DFT results

[Sc(C₂H₅O₇P₂)(OH)(H₂O)₃]− in water, distorted octahedral, singlet, ligand bound by 2 phosphoryl O, protonated at alcohol O and phosphoryl O; ligand, in any protonation state: 1-hydroxyethane-1,1-diphosphonate
functional: B3LYP-D4/C-PCM with no outer waters
shortest bond length from Sc to the ligand's phosphoryl O: 2.039 Å
longest bond length from Sc to the ligand's phosphoryl O: 2.065 Å
bond length from Sc to hydroxide: 1.955 Å
shortest bond length from Sc to water: 2.223 Å
longest bond length from Sc to water: 2.274 Å